DFT results

## 3C-SiC, Bi at the C position
r2SCAN results
distance from the Bi atom to its nearest neighbour, Si (charge +2): 2.35 Å
displacement of the Bi atom from the lattice site (charge +2): 0.03 Å
distance from the Bi atom to its nearest neighbour, Si (charge +1): 2.35 Å
displacement of the Bi atom from the lattice site (charge +1): 0.00 Å

## zincblende Ge0.5Si0.5 (space group F-43m, no. 216), Bi at the Ge position
HSE06 results
distance from the Bi atom to its nearest neighbour, Si (charge +1): 2.59 Å
displacement of the Bi atom from the lattice site (charge +1): 0.04 Å